First-principles data

1. orthorhombic SrInRuO5 (space group P212121): r2SCAN+rVV10 net magnetization 0.00 μB/atom
2. orthorhombic ZrFe2Co6Al3 (space group Immm), (100) surface plane: r2SCAN electron work function 4.47 eV